{"formula": "corundum (aluminum(III) oxide)", "case": "defect pair of substitutional lanthanum on the aluminum site and substitutional silicon on the aluminum site (La_Al–Si_Al), charge 0, spin 1/2, about C1 symmetry, nucleus: O with 1 Si at 1.72 Å and 3 Al at 1.92 to 2.09 Å, 1.72 Å from the atom with the most spin", "xc": "r2SCAN on HSE06 geometries", "remark": "this charge is never the stable one; the sign means little, as η is near 1", "¹⁷O quadrupolar coupling constant CQ [MHz]": 2.99}
{"formula": "m-hafnium(IV) oxide", "case": "iridium interstitial (Irᵢ), charge +2, spin 1/2, about Ci symmetry, nucleus: O with 4 Hf at 2.19 to 2.28 Å, 2.64 Å from the atom with the most spin, mean of 2 alike", "xc": "DD-PBE0 on HSE06 geometries", "remark": "the sign means little, as η is near 1", "¹⁷O quadrupolar coupling constant CQ [MHz]": -1.70}